formula & system & functional & remark & result \\
\hline
a 4-atom Re cluster on bare α-Al2O3(0001) & unreacted with the surface & HSE06+D3(BJ)//r2SCAN+rVV10 & the same calculation in r2SCAN+rVV10 missed its lab check; the program warned about an electronic state; the flat form isn't level & energy of the heaped or upright form less the flat-lying form 0.36 eV \\
reaction Ir(Cp)* + O* → Ir(cyclo[CCHCHCHCH])* + OH* on Ir(211) & - & harmonic transition-state theory on r2SCAN+rVV10//rev-vdW-DF2 & the same calculation in rev-vdW-DF2 missed its lab check on barriers & common logarithm of the rate constant of the forward reaction in s⁻¹ per site, at 200 °C and unit coverages 2.0; common logarithm of the rate constant of the forward reaction in s⁻¹ per site, at 300 °C and unit coverages 3.9; common logarithm of the rate constant of the forward reaction in s⁻¹ per site, at 400 °C and unit coverages 5.3; log10(k$_{rev}$/s⁻¹) at 300 °C, per site at unit coverages 3.8 \\